DFT results

When the reaction Ru(CH2CHCHCH)(PhEt)* → Ru(PhEt)* + CH2CHCHCH* on Ru(10-11) (PhEt: ethylbenzene) is calculated with optB88-vdW//rev-vdW-DF2 (remark: the same calculation in rev-vdW-DF2 missed its lab check; the saddle has no imaginary mode on a rigid slab; the barrier may be too low, as DFT didn't follow the whole path), the activation energy from the adsorbed reactant is 0.36 eV. When the dissociation step *CH3NH → *CH3 + *NH on the (111) facet of Ir is calculated with rev-vdW-DF2 (remark: this method missed its lab check), the activation energy from the adsorbed reactant is 1.70 eV. We ran optB88-vdW//rev-vdW-DF2 on SiHF(ads) → SiF(ads) + H(ads) on Si-terminated NiSi2(111) (remark: the same calculation in rev-vdW-DF2 missed its lab check) and found that its activation energy from the adsorbed reactant is 0.50 eV. We ran r²SCAN+rVV10//rev-vdW-DF2 on the reaction PhMe* → cyclo[C(CH2)CHCHCHCHCH]* + H* on Mo(110) (remark: the same calculation in rev-vdW-DF2 missed its lab check) and found that its activation energy from the adsorbed reactant is 0.23 eV and its TS energy vs. gas-phase reactant is -2.64 eV. We ran rev-vdW-DF2 on the reaction Ir(EtCp)(cod)* → Ir(cod)* + (EtCp)* on Al/Ir-terminated IrAl(110) (cod: 1,5-cyclooctadiene) (remark: this method missed its lab check; the saddle is mainly another motion than the bond's breaking) and found that its activation energy from the adsorbed reactant is 1.15 eV and its TS energy vs. gas-phase reactant is 0.18 eV. When loss of one H atom from adsorbed CH3CHCHC to the surface, forming CH2CHCHC* and H*, on Si-terminated WSi2(112) in the tetragonal phase is calculated with rev-vdW-DF2 (remark: this method missed its lab check), the activation energy from the adsorbed reactant is 1.19 eV. We ran RPBE//rev-vdW-DF2 on the reaction TiCpCl* → TiCl* + (Cp)* on Si-terminated C49-TiSi2(021) (axes a < c < b) (remark: the surface itself rearranges; the barrier may be far too high, as the path may not begin at the reactant's lowest pose; DFT didn't follow the whole path) and found that its activation energy from the adsorbed reactant is 1.04 eV. We ran RPBE//rev-vdW-DF2 on C2* decomposition to 2 C* over rhodium (111) and found that its activation energy from the adsorbed reactant is 1.04 eV. We ran rev-vdW-DF2 on the dissociation of HCHO* into HCO* and H* on Si-terminated hexagonal MoSi2(10-11) (remark: this method missed its lab check) and found that its activation energy from the adsorbed reactant is 0.97 eV and its TS energy vs. gas-phase reactant is -0.94 eV. We ran r²SCAN+rVV10//rev-vdW-DF2 on the splitting of surface-bound BH2OCH(CH2N(CH3)2)(CH3) into surface-bound BHOCH(CH2N(CH3)2)(CH3) and one hydrogen adatom on the (111) face of copper (remark: the same calculation in rev-vdW-DF2 missed its lab check) and found that its activation energy from the adsorbed reactant is 0.28 eV and its TS energy vs. gas-phase reactant is -0.78 eV. We ran rev-vdW-DF2 on the bond-breaking step that turns adsorbed AlHCl2 into adsorbed AlCl2 plus hydrogen adatom on Al/Ni-terminated NiAl(110) (remark: this method missed its lab check) and found that its activation energy from the adsorbed reactant is 0.06 eV and its TS energy vs. gas-phase reactant is -1.86 eV. When the reaction CH2NH2* → CHNH2* + H* on Al-terminated γ-TiAl(110) is calculated with optB88-vdW//rev-vdW-DF2 (remark: the same calculation in rev-vdW-DF2 missed its lab check), the activation energy from the adsorbed reactant is 1.00 eV.